Compound & Space group & System & Theory & Remark & Result \\
\hline
Pb2CdSn2S5 & R-3m & - & SevenNet-l3i5 (machine-learned potential) & - & ΔE_f -0.5 eV/atom \\
EuPtGe (001) & P213, No. 198 & t_film = 9.7 Å & DFT-r2SCAN & - & total magnetic moment per atom 2.3 μ_B/atom \\
Cs4HCl2Br & P2/m, No. 10 & neutral Cs vacancy (V_{Cs}) (next to 1 Br, 3 Cl and 2 H), 32-atom supercell, elemental reference states & DFT-r2SCAN & - & energy of formation 3.4 eV \\
LaCrOSe2 & C2/m, No. 12 & Cr-site Sn (Sn_{Cr}) (12-fold site), 1 of 6 replaced & DFT-r2SCAN & doubtful: it includes the strain energy of another functional's geometry & energy of substitution 2.2 eV \\
Hf2ZrNi4Sb4 & I-42m & Co substituting for Ni, 1 in 16 & DFT-r2SCAN & - & a-axis length 6.054 Å; c-axis lattice parameter 11.95 Å; average distance from the impurity site to the 7 nearest atoms 2.624 Å; ΔV/V (per-atom volumes) 0.055 % \\
SrRh2Zn2 & Fmmm, No. 69 & Zn-site In (In_{Zn}) (5-fold site), 1 of 12 replaced & DFT-r2SCAN & - & energy of substitution -0.4 eV \\
1T-titanium diselenide & - & Ti-site Y (Y_{Ti}), 1 of 9 replaced & r2SCAN+D3(BJ) & - & energy of substitution -0.6 eV \\
B2NAs & C2 & sheet, 2 layers & r2SCAN+D3(BJ) & - & nearest-neighbor distance averaged over all atoms 1.589 Å; out-of-plane distance between the outermost atoms 6.687 Å; average spacing between adjacent layers 4.522 Å \\
CaCu11Si & P-1, No. 2 & neutral H in an interstitial position (H_{i}), 26-atom supercell, elemental reference states & r2SCAN+D3(BJ) & - & energy of formation -0.1 eV \\
Hf4RuRh3 (100) & I4/mmm, No. 139 & t_film = 9.0 Å & HISS & doubtful: it includes the strain energy of another functional's geometry & surface energy σ 1.8 J m⁻² \\
Mg2Ga (10-10) & P-62m, No. 189 & t_film = 18.7 Å & DFT-r2SCAN & - & density of states within about 0.2 eV of the Fermi energy 0.367 states/eV per atom \\
HfTi2N2 (010) & Immm, No. 71 & t_film = 8.2 Å & DFT-r2SCAN & - & electron work function 3.1 eV \\